First-principles data

compound & symmetry & case & functional & remark & result \\
\hline
monoclinic Ni1 P3 W2 & C2/m & relaxed using the r2SCAN functional, b the shortest axis and a the longest & r²SCAN & - & resistivity scaling figure of merit ρλ (constant-λ approximation, from orientation-averaged σ) 22.0 ×10⁻¹⁶ Ω m² \\
orthorhombic Al3 Ni1 Y1 & Pnma & r2SCAN-relaxed structure, b < a < c & r²SCAN & - & ρ₀λ product along a (constant mean free path approximation) 31.4 ×10⁻¹⁶ Ω m²; ρ₀λ product along b (constant mean free path approximation) 9.88 ×10⁻¹⁶ Ω m²; product of bulk resistivity and electron mean free path for current along c, with constant mean free path 42.7 ×10⁻¹⁶ Ω m²; resistivity scaling figure of merit ρλ (constant-λ approximation, from orientation-averaged σ) 19.2 ×10⁻¹⁶ Ω m² \\
Cs2AgAuCl6 & Fm-3m & r2SCAN structure & GGA-PBEsol & without dispersion, so weakly bound layers or chains may lie too far apart & ρλ at constant λ 37.3 ×10⁻¹⁶ Ω m² \\
BaCu8P4 & I4/m & r2SCAN structure & r²SCAN & - & ρ₀λ product along a (constant mean free path approximation) 31.5 ×10⁻¹⁶ Ω m²; product of bulk resistivity and electron mean free path for current along c, with constant mean free path 12.6 ×10⁻¹⁶ Ω m²; resistivity scaling figure of merit ρλ (constant-λ approximation, from orientation-averaged σ) 20.9 ×10⁻¹⁶ Ω m² \\
Heusler Cu₂ScAl & - & DFT-r2SCAN optimised crystal structure & LAK & - & ρλ at constant λ 12.9 ×10⁻¹⁶ Ω m² \\
tetragonal Ca2 Li2 O10 Ta3 & I4/mmm & DFT-r2SCAN optimised crystal structure & r2SCAN+SOC & - & ρ₀λ product along a (constant mean free path approximation) 28.6 ×10⁻¹⁶ Ω m²; product of bulk resistivity and electron mean free path for current along c, with constant mean free path 1460 ×10⁻¹⁶ Ω m²; resistivity scaling figure of merit ρλ (constant-λ approximation, from orientation-averaged σ) 42.5 ×10⁻¹⁶ Ω m² \\
hexagonal Au3 Li1 Sn4 & P6₃mc & DFT-r2SCAN optimised crystal structure & GGA-PBEsol & - & ρ₀λ product along a (constant mean free path approximation) 16.6 ×10⁻¹⁶ Ω m²; product of bulk resistivity and electron mean free path for current along c, with constant mean free path 32.7 ×10⁻¹⁶ Ω m²; resistivity scaling figure of merit ρλ (constant-λ approximation, from orientation-averaged σ) 19.8 ×10⁻¹⁶ Ω m² \\
ZrPd & Cmcm & r2SCAN structure, axes a < c < b & HSE & the lattice has imaginary phonons at 295 K in one or more functionals & ρ₀λ product along a (constant mean free path approximation) 14.9 ×10⁻¹⁶ Ω m²; ρ₀λ product along b (constant mean free path approximation) 19.7 ×10⁻¹⁶ Ω m²; product of bulk resistivity and electron mean free path for current along c, with constant mean free path 22.8 ×10⁻¹⁶ Ω m²; resistivity scaling figure of merit ρλ (constant-λ approximation, from orientation-averaged σ) 18.5 ×10⁻¹⁶ Ω m² \\
monoclinic As1 F6 Hg2 & C2/m & DFT-r2SCAN optimised structure, a_0 < c_0 < b_0 & r²SCAN & without dispersion, so weakly bound layers or chains may lie too far apart & resistivity scaling figure of merit ρλ (constant-λ approximation, from orientation-averaged σ) 55.3 ×10⁻¹⁶ Ω m² \\
Os3Sn7 & Im-3m & r2SCAN structure & LAK & - & ρλ at constant λ 24.2 ×10⁻¹⁶ Ω m² \\
tetragonal yttrium dicarbide & I4/mmm & DFT-r2SCAN optimised crystal structure & r²SCAN & - & ρ₀λ product along a (constant mean free path approximation) 12.6 ×10⁻¹⁶ Ω m²; product of bulk resistivity and electron mean free path for current along c, with constant mean free path 8.12 ×10⁻¹⁶ Ω m²; resistivity scaling figure of merit ρλ (constant-λ approximation, from orientation-averaged σ) 10.6 ×10⁻¹⁶ Ω m² \\
C15 CaPd2 & Fd-3m & r2SCAN structure & r2SCAN+SOC & - & ρλ at constant λ 16.1 ×10⁻¹⁶ Ω m² \\
hexagonal La1 Rh3 Si2 & P6/mmm & DFT-r2SCAN optimised crystal structure & r²SCAN & - & ρ₀λ product along a (constant mean free path approximation) 41.3 ×10⁻¹⁶ Ω m²; product of bulk resistivity and electron mean free path for current along c, with constant mean free path 8.29 ×10⁻¹⁶ Ω m²; resistivity scaling figure of merit ρλ (constant-λ approximation, from orientation-averaged σ) 17.7 ×10⁻¹⁶ Ω m² \\
PdBi2 & I4/mmm & r2SCAN structure & r²SCAN & without dispersion, so weakly bound layers or chains may lie too far apart; the lattice has imaginary phonons at 295 K in one or more functionals & ρ₀λ product along a (constant mean free path approximation) 11.6 ×10⁻¹⁶ Ω m²; product of bulk resistivity and electron mean free path for current along c, with constant mean free path 14.9 ×10⁻¹⁶ Ω m²; resistivity scaling figure of merit ρλ (constant-λ approximation, from orientation-averaged σ) 12.5 ×10⁻¹⁶ Ω m² \\
Cu2ZrIn & Fm-3m & r2SCAN structure & GGA-PBEsol & - & ρλ at constant λ 13.0 ×10⁻¹⁶ Ω m² \\
Bi2Ge3Te6 & R3m & r2SCAN structure & HSE & without dispersion, so weakly bound layers or chains may lie too far apart; its Fermi surface is small, so slight doping could change this greatly; it has a gap, or nearly one, in some functional, so may be no metal; this method found a gap on its coarse mesh, which may be false & ρ₀λ product along a (constant mean free path approximation) 345 ×10⁻¹⁶ Ω m²; product of bulk resistivity and electron mean free path for current along c, with constant mean free path 561 ×10⁻¹⁶ Ω m²; resistivity scaling figure of merit ρλ (constant-λ approximation, from orientation-averaged σ) 396 ×10⁻¹⁶ Ω m² \\
cubic Ni1 Sc2 & Fd-3m & DFT-r2SCAN optimised crystal structure & HSE & - & ρλ at constant λ 25.9 ×10⁻¹⁶ Ω m² \\
monoclinic molybdenum tetraphosphide (MoP₄) & C2/c & DFT-r2SCAN optimised structure, a_0 < c_0 < b_0 & r²SCAN & its Fermi surface is small, so slight doping could change this greatly & resistivity scaling figure of merit ρλ (constant-λ approximation, from orientation-averaged σ) 174 ×10⁻¹⁶ Ω m² \\
trigonal Hg7 Rb2 & P-3m1 & DFT-r2SCAN optimised crystal structure & GGA-PBEsol & - & ρ₀λ product along a (constant mean free path approximation) 27.7 ×10⁻¹⁶ Ω m²; product of bulk resistivity and electron mean free path for current along c, with constant mean free path 26.7 ×10⁻¹⁶ Ω m²; resistivity scaling figure of merit ρλ (constant-λ approximation, from orientation-averaged σ) 27.4 ×10⁻¹⁶ Ω m² \\
Heusler Ni₂ZnGe & - & - & r2SCAN+SOC & not checked against measurements & ρλ at constant λ 7.19 ×10⁻¹⁶ Ω m² \\
B2 nickel monoaluminide & Pm-3m & DFT-r2SCAN optimised crystal structure & r²SCAN & - & ρλ at constant λ 7.28 ×10⁻¹⁶ Ω m² \\
MgAl2 & I41/amd & r2SCAN structure & LAK & - & ρ₀λ product along a (constant mean free path approximation) 7.38 ×10⁻¹⁶ Ω m²; product of bulk resistivity and electron mean free path for current along c, with constant mean free path 8.67 ×10⁻¹⁶ Ω m²; resistivity scaling figure of merit ρλ (constant-λ approximation, from orientation-averaged σ) 7.76 ×10⁻¹⁶ Ω m² \\
B20 AuBe & - & DFT-r2SCAN optimised crystal structure & r²SCAN & - & ρλ at constant λ 13.6 ×10⁻¹⁶ Ω m² \\
PtHg4 & Im-3m & r2SCAN structure & r2SCAN+SOC & - & ρλ at constant λ 40.7 ×10⁻¹⁶ Ω m² \\